First-principles data

At the DFT (r2SCAN) level, Ba2CaZr2O7 (space group Cc) shows a density of 5.53 g/cm³, an energy above competing phases of 65 meV/atom and a cohesive energy of 6.59 eV/atom.
At the DFT (r2SCAN) level, MgCuP (space group F-43m) shows a density of 4.05 g/cm³, an energy above competing phases of 57 meV/atom and a cohesive energy of 3.45 eV/atom.
At the r2SCAN+rVV10 level, Cs4Sn3Br12 (space group P4/m) shows a density of 4.44 g/cm³, an energy above competing phases of 36 meV/atom, a cohesive energy of 3.02 eV/atom and a states at Fermi level of 0.20 per eV per atom.
According to DFT (r2SCAN), η-TiNi3 (space group P63/mmc) has a density of 8.17 g/cm³, an energy above competing phases of -101 meV/atom, a cohesive energy of 5.13 eV/atom and a states at Fermi level of 0.17 per eV per atom.
At the DFT (r2SCAN) level, Cu2MnGeS4 (space group Pmn21) shows a density of 4.18 g/cm³, an energy above competing phases of 0 meV/atom and a cohesive energy of 3.93 eV/atom. In experiments on Cu2MnGeS4 (Pmn21), the density is 4.11 g/cm³ (orthorhombic, X-ray density).
According to r2SCAN+rVV10, KAuS (space group Cmcm) has a density of 5.64 g/cm³, an energy above competing phases of -22 meV/atom and a cohesive energy of 3.45 eV/atom.
According to r2SCAN+U, Sr2Ni3F12 (space group R-3) has a density of 4.33 g/cm³ and an energy above competing phases of 18 meV/atom.
According to DFT (r2SCAN), CsAgHfF6 (space group P4/nmm) has a density of 4.87 g/cm³, an energy above competing phases of 36 meV/atom and a cohesive energy of 4.91 eV/atom.
At the DFT (r2SCAN) level, TlNO3 (thallium mononitrate) (space group P31) shows a density of 5.86 g/cm³ and a cohesive energy of 3.67 eV/atom. In the lab, TlNO3 (γ, orthorhombic, Pnma) shows a density of 5.556 g/cm³ (295 K).
At the DFT (r2SCAN) level, Li2AuSb (space group F-43m) shows a density of 7.85 g/cm³, a cohesive energy of 2.86 eV/atom and a states at Fermi level of 0.05 per eV per atom.
At the r2SCAN+rVV10 level, Sc2CF2 (space group P-3m1) shows a density of 3.82 g/cm³, an energy above competing phases of -72 meV/atom and a cohesive energy of 6.31 eV/atom.
At the DFT (r2SCAN) level, CoPtH2 (space group R-3m) shows a density of 12.59 g/cm³, an energy above competing phases of 97 meV/atom, a cohesive energy of 3.74 eV/atom and a states at Fermi level of 0.19 per eV per atom.
According to DFT (r2SCAN), TbNi2Sb2 (space group P4/nmm) has a density of 9.00 g/cm³, an energy above competing phases of 93 meV/atom and a states at Fermi level of 0.39 per eV per atom.
According to r2SCAN+rVV10, LiDyTe2 (space group P2/m) has a density of 5.76 g/cm³ and an energy above competing phases of 27 meV/atom.
At the DFT (PBE) level, UIrSi3 (space group I4mm) shows a density of 10.06 g/cm³, an energy above competing phases of 28 meV/atom, a cohesive energy of 6.01 eV/atom and a states at Fermi level of 0.84 per eV per atom.
At the DFT (r2SCAN) level, rock-salt TiC (space group Fm-3m) shows a density of 4.91 g/cm³, an energy above competing phases of -48 meV/atom, a cohesive energy of 7.13 eV/atom and a states at Fermi level of 0.12 per eV per atom. When it is measured, the density is 4.9 g/cm³ (whisker) and the cohesive energy is 7.33 eV per atom (NaCl type).